Computed values

PET-MAD corrected by r²SCAN, by classical dynamics gives Li5AlO4 (Ccc2) (element: Li, temperature: 600, vacancies: 0) (remark: an upper limit) a log₁₀ of the MD-simulated 600 K Li self-diffusivity D* (defect-free lattice, DFT-corrected machine-learning potential, may be an upper limit) of -6.81 cm²/s and a log₁₀ σ_Li (ionic, 600 K, perfect crystal, MD with DFT-corrected potential, value or upper limit) of -1.47 S/cm.